Crystal & Case & Method & Remark & Isotropic hyperfine parameter a for ²⁷Al [MHz] & ²⁷Al anisotropic hyperfine constant b (A∥ = a + 2b) [MHz] \\
\hline
2H-AlN & Zr–Ge defect pair (Zr(Al)–Ge(Al)), charge -1, spin 1/2, about Cs symmetry, nucleus: Al with 4 N at 1.88 to 1.90 Å, 5.3 Å from the atom with the most spin, mean of 2 alike & DD-PBE0 on HSE06 geometries & the isotropic part lacks core polarization & 8.57 & 0.59 \\